Computed values

r²SCAN+rVV10 gives perovskite-phase CaTiO3 with Nd occupying 3 of the Ca sites and Al occupying 3 of the Ti sites in 8 formula units (one quasi-random cell, stress-free, space group P1) (remark: not checked against measurements) an average Al bond length of 1.908 Å, a shortest Al bond length of 1.882 Å, an effective number of nearest neighbors around Al of 6, a largest Al displacement magnitude u_max from ideal positions of 0.04 Å and a largest O displacement magnitude u_max from ideal positions of 0.52 Å.